Calculated properties

## O₂Si≡Si• centre near the SiO2/Si(110) interface, 1.4 Å into the amorphous SiO2 from interface 1, total charge 0, reaction: Si-F + H2O → Si-OH + HF
HSE results
remark: one path at one site in one model; not checked against measurements
E(initial) w.r.t. isolated passivated site (q = 0) + gas-phase H2O: -0.22 eV